| crystal | space group | system | functional | remark | result |
|---|---|---|---|---|---|
| gas-phase reaction VO(OiPr)3 + HF → VOF(OiPr)2 + iPrOH | - | - | r2SCAN-D4//PBE0-D3(BJ) | not checked against measurements; the barrier from the reactants' complex may be much higher | one-step enthalpic barrier at 298 K, measured from the isolated reactants 3.6 kJ/mol |
| bare Mo(110) | - | reaction [O]* + Mo(CO)6 → [O]Mo(CO)5* + CO at a full inhibitor layer of pivalic acid (bound by tBuCOOH → C5H9O* + O* + ½ H2; 2.6 per nm²), 1.54 nm² cell, gas at 10 Pa | transition-state theory on optB88-vdW//r2SCAN+rVV10 | not checked against measurements; with estimated vibrations | Arrhenius activation energy for desorption of the gaseous product at 250 °C 1.35 eV; base-10 logarithm of the product desorption rate constant in s⁻¹ at 250 °C 6.0 |
| the gas-phase dissociative electron attachment e⁻ + SiH(NsBu2) → Si(NsBu2) + H⁻ | - | - | PBE0-D3(BJ)//ωB97X-D3(BJ) | not checked against measurements | Eth (thermochemical, 0 K) 2.49 eV |
| Si | - | Sn–Fe defect pair (Sn_Si–Fe_i), charge +1, spin 3/2, about C2v symmetry, nucleus: Fe with 9 Si at 2.42 to 2.79 Å and 1 Sn at 2.76 Å, part of the defect and with the most spin | DD-PBE0 on HSE06 geometries | - | N↑ − N↓ in the atom's Voronoi cell 2.526 electrons |
| ZnO (P63mc) with F on 1.39% of the O sites (5.9×10²⁰ cm⁻³) | - | periodic array of neutral dopants, at the undoped r2SCAN lattice, site symmetry 3m | r²SCAN | not checked against measurements | average bond length around F 2.168 Å; shortest F nearest-neighbor distance 2.160 Å; longest F nearest-neighbor bond length 2.191 Å; F off-center displacement 0.00 Å; mean NN distance dNN of the replaced atom (undoped host) 1.973 Å |
| the gas-phase dissociation PH2(OEt) → PH2 + OEt | - | - | PBE0-D3(BJ)//ωB97X-D3(BJ) | not checked against measurements; a structure keeps a stray imaginary mode | D_0 3.16 eV |
| monoclinic HfO2 | - | vacancy on the Hf sublattice, charge +1, spin 1/2, about C1 symmetry, nucleus: O with 3 Hf at 2.08 to 2.19 Å and 1 O at 2.19 Å, 2.19 Å from the atom with the most spin | PBEsol on HSE06 geometries | a lower, rearranged state exists; the state is in doubt | isotropic ¹⁷O hyperfine constant A_iso -37.6 MHz; ¹⁷O dipolar hyperfine coupling T (A∥ = a_iso + 2T) -44.9 MHz; eQV_zz/h at the ¹⁷O nucleus -4.72 MHz; N↑ − N↓ in the atom's Voronoi cell 0.291 electrons |
| a-InGaZnO (In:Ga:Zn = 1:2:1) | - | O atom (bonded to 1 In, 1 Ga and 1 Zn at 1.78 to 2.08 Å), pristine, quenched model 1 | r2SCAN with semicore states | such values missed their lab check; a learned potential made the glass | C_Q(¹⁷O) 4.84 MHz |
| polar orthorhombic (Pca21) ZrO2 with Zn on 3.12% of the cation sites and compensating vacancies on 1.56% of the O sites | - | (111) film at -2% biaxial strain, one quasi-random Zr31ZnO63 cell | r2SCAN+rVV10 | not checked against measurements | mean static dielectric constant at fixed strain 24.4; through-thickness static dielectric constant at fixed strain 25.6; ⟨ε∞⟩ 5.02; εaa(0) at fixed strain, a being the long axis 20.3; strain-clamped static dielectric constant εbb 24.7; static dielectric tensor component ε33 at fixed strain, with 3 along the polar axis c 28.1 |
| breakdown of Ir(CH2CHCH)(CO)3 already adsorbed on iridium (211) into Ir(CO)3* and CH2CHCH* | - | - | harmonic transition-state theory on r2SCAN+rVV10//rev-vdW-DF2 | the same calculation in rev-vdW-DF2 missed its lab check on barriers; the barrier may be far too high, as the path may not begin at the reactant's lowest pose; only an estimate, as no saddle converged | decadic logarithm of the forward rate coefficient in s⁻¹ at 200 °C 7.2; decadic logarithm of the forward rate coefficient in s⁻¹ at 300 °C 8.3; decadic logarithm of the forward rate coefficient in s⁻¹ at 400 °C 9.1; base-10 logarithm of the per-site reverse rate constant in s⁻¹ at 300 °C and unit coverages -6.7 |
| zinc oxide (ZnO) | - | O self-interstitial, charge 0, C1 but nearly Cs symmetry, local vibrational mode: the 4th highest of 4, in a phonon gap | r²SCAN | its lab check passed, but had no case like this | harmonic vibrational wavenumber 308 cm⁻¹; ¹⁸O-labelled mode wavenumber in the harmonic approximation (label replacing the ¹⁶O of the defect) 303 cm⁻¹; harmonic wavenumber after ¹⁶O → ¹⁸O isotope substitution at an O site 1.47 Å from the defect O atom 304 cm⁻¹ |
| magnesium oxide (MgO) | - | magnesium–oxygen divacancy (V_Mg–V_O), charge -1, spin 1/2, about C4v symmetry, nucleus: O with 5 Mg at 1.99 to 2.06 Å, 4.81 Å from the atom with the most spin, mean of 4 alike | HSE06 | - | l = 1 component of the spin population in the atom's PAW sphere 0.007 electrons |
| gaseous HfCl3(OEt)⁻ | - | doublet, anion of: trichloro(ethoxo)hafnium | ωB97X-D3(BJ) | - | zero-point vibrational energy 1.984 eV |
| a single Co adatom at a B step (with a triangular microfacet) of Cu(111) | - | - | transition-state theory on PBEsol with r2SCAN+rVV10's prefactor | the same calculation in r2SCAN+rVV10 missed its lab check on barriers | step-down hop rate per path at 25 °C 5.0 s⁻¹; step-down hop rate per path at 100 °C 1100 s⁻¹; step-down hop rate per path at 250 °C 530000 s⁻¹; step-down hop rate per path at 400 °C 1.6e+07 s⁻¹ |
| bare NiSi(010), in the setting Pnma, whose b is the shortest axis | - | C atom (bonded to 3 H and N; one of 3 alike) of intact adsorbed AlH3(NMe3), coverage 0.89 per nm² | r2SCAN on r2SCAN+rVV10 geometries | the thin slab distorts; the surface is metastable, as it has a lower form; at best metastable, as a reacted form is lower; the hole is probably overscreened in this small cell | Bader charge on C in the core-hole state, including the charge of the hole -0.82 e; change in adsorbate Bader electron population from the ground state to the core-hole state (overestimates electron transfer) 0.67 |
| a-InGaZnO (In:Ga:Zn = 2:1:2) | - | O atom (bonded to 2 Ga and 1 Zn; 3.78 Å from the defect) at interstitial H (charge -1; as a hydroxyl; nearest metals Zn at 2.4 Å, Ga at 2.5 Å, Ga at 2.6 Å, In at 2.8 Å and Ga at 2.8 Å) | r²SCAN | such values missed their lab check; a learned potential made the glass; the structure isn't a minimum in HSE06; it may ionize in a larger cell; metals trap two of the electrons, and in HSE06 such forms are almost never as stable as charge +1; includes a lasting rearrangement of the glass | C_Q(¹⁷O) 5.01 MHz; ηQ 0.88 |
| dehydrated a-SiO2 (strained, exposed Si sites, 1.4 free OH nm⁻²) | - | O atom (bonded to C and Al, and to Si of the surface) of intact adsorbed AlMe2(OiPr), surface coverage 0.69 nm⁻² | r2SCAN on r2SCAN+rVV10 geometries | one small patch, and a learned potential made the glass; the surface is metastable, as it has a lower form; at best metastable, as a reacted form is lower | ground-state Bader charge of O -1.43 e; Bader charge on O in the core-hole state, including the charge of the hole -0.84 e; change in adsorbate Bader electron population from the ground state to the core-hole state (overestimates electron transfer) 0.14 |
| 4H-SiC | No. 186 | C self-interstitial, M_tot = 2 μ_B at q = 0, M_tot = 1 μ_B at q = -1, metastable state at q = 0 | DD-r2SCAN | such values missed their lab check | structural relaxation energy of the q = 0 state from the atomic positions of the q = -1 state 1.12 eV; Huang-Rhys parameter for charge state 0, from the relaxed geometry of charge state -1 25; energy of the effective phonon mode at charge 0, 1D configuration coordinate for the 0/-1 transition 43 meV; structural relaxation energy of the q = -1 state from the atomic positions of the q = 0 state 0.86 eV; Huang-Rhys parameter for charge state -1, from the relaxed geometry of charge state 0 15; energy of the effective phonon mode at charge -1, 1D configuration coordinate for the 0/-1 transition 55 meV |
| vanadium nitride (VN) | No. 187 | vacancy-mediated Cu diffusion, on the V sublattice, in a pair with one V vacancy | RPBE on r2SCAN geometries | not checked against measurements; a structure wasn't relaxed in its final electronic state | impurity–vacancy binding energy (positive if attractive) 0.32 eV |
| (0001) surface of β-Si3N4 covered by 6.0 OH and 6.0 NH per nm² | - | reaction O-H* + HfCl4 → O-HfCl3* + HCl (first ligand exchange), 1.50 nm² surface cell | RPBE//r2SCAN+rVV10 | r2SCAN+rVV10 missed its lab check on barriers; a lower path may exist | activation energy from the adsorbed state 1.18 eV; ΔE‡ measured from the infinitely separated reactants 1.47 eV; reverse activation energy from an intermediate 0.35 eV; overall energy barrier including desorption (largest rise from any state to a later one) 1.47 eV |
| vitreous La2Si2O7 | - | reaction La-O + HF → La-F + H-O of one molecule with one La-O bond, reaction at one typical 2.45 Å bond, where the attacked La has 7 O ligands and the departing O binds 1 Si and 2 La at 97° and 145° to that bond | PBE0-D3(BJ) on r2SCAN+rVV10 geometries | a learned potential made the glass | computed gamma-point energy gap of the simulation cell before exposure to the molecule 6.68 eV |
| third transition state for H3PO4-assisted hydrolysis of the Si–N bond in the silicon nitride cluster model Si(NHSiH3)2(NH2)-NHSiH3 in aqueous solution | - | 3 further explicit waters, etchant at 1 mol/L, associative path; at this point: Si-N breaks | ωB97M-V/SMD//B3LYP-D4 | - | bond order (Wiberg) of the Si–N linkage to the departing fragment 0.17; charge of the central Si in Knizia's intrinsic atomic orbital scheme 1.78 e; net atomic charge of the leaving N from IAO population analysis -0.98 e |
| gas-phase dissociative electron attachment e⁻ + BHMe → BH + CH3⁻ | - | - | CCSD(T)//ωB97X-D3(BJ) | not checked against measurements | Eth (thermochemical, 0 K) 3.37 eV |
| InAs | F-43m | intrinsic stacking fault on (111), under 3% compressive strain along the plane's normal, counting the work against that constant stress | r²SCAN | - | dilatation normal to the fault plane 0.026 Å; −eΔφ across the fault, going toward the cation face (φ = electrostatic potential) 0.032 eV |